First-principles data

With r²SCAN+rVV10, we obtain for an unsupported (110) nanosheet comprising 8 cationic layers of c-ZrO$_2$ (Fm-3m) (each surface carrying 3 added H$_2$O per 36 Å²) (remark: not checked against measurements; the film left that phase as it relaxed, and what it became depends on the search; some molecules are loosely bound and turn easily; sensitive to the arrangement of H) a cation layer 7–8 spacing change vs. bulk (layer 1 on the higher-E$_{vac}$ side) of -7.2 %.
Calculations on a freestanding Hf$_{0.5}$Zr$_{0.5}$O$_2$ membrane with (112) faces and 8 cation layers, derived from the tetragonal P42/nmc polymorph (cations ordered in alternating Hf and Zr planes, 3 HCl added to each face of the 37 Å² surface cell, Miller indices for a 3.6 × 3.6 × 5.2 Å cell) with r²SCAN+rVV10 (remark: not checked against measurements; it may have no barrier to the lower form; sensitive to the arrangement of H; only metastable) yield a cation layer 7–8 spacing change vs. bulk (layer 1 on the higher-E$_{vac}$ side) of -1.4 %.
With r²SCAN+rVV10, we obtain for a free-standing (110) film of 12 cation layers cut from anatase (I41/amd) TiO2 (with 3 H2O taken up on each face per 25 Å² cell) (remark: not checked against measurements; some molecules are loosely bound and turn easily; sensitive to the arrangement of H) a cation layer 7–8 spacing change vs. bulk (layer 1 on the higher-E$_{vac}$ side) of -0.9 %, a cation layer 8–9 spacing change vs. bulk (layer 1 on the higher-E$_{vac}$ side) of 1.1 %, a cation layer 9–10 spacing change vs. bulk (layer 1 on the higher-E$_{vac}$ side) of -1.7 %, a cation layer 10–11 spacing change vs. bulk (layer 1 on the higher-E$_{vac}$ side) of 2.9 % and a cation layer 11–12 spacing change vs. bulk (layer 1 on the higher-E$_{vac}$ side) of -4.4 %.
Calculations on an unsupported w-ZnO(0001) film (P6_3mc, 10 cation layers) (2 × 2 in-plane supercell, 1 O²⁻ added at the face P points toward and 1 removed at the opposite face, per 36 Å²) with r²SCAN+rVV10 (remark: not checked against measurements; the relaxation didn't fully converge) yield a (d_7,8 − d$_{bulk}$)/d$_{bulk}$ for cation planes numbered from the +P face of 0.3 %, a (d_8,9 − d$_{bulk}$)/d$_{bulk}$ for cation planes numbered from the +P face of 0.2 % and a (d_9,10 − d$_{bulk}$)/d$_{bulk}$ for cation planes numbered from the +P face of 0.2 %.
With r²SCAN+rVV10, we obtain for an isolated slab with 8 metal-atom layers built from bulk ferroelectric Pca21 HfO$_2$ in the (101) orientation (polar axis along c, 1 O per surface replaced by 2 Cl each, per 36 Å² cell) (remark: not checked against measurements; it may have no barrier to the lower form; only metastable) a (d_7,8 − d$_{bulk}$)/d$_{bulk}$ for cation planes numbered from the +P face of -7.3 %.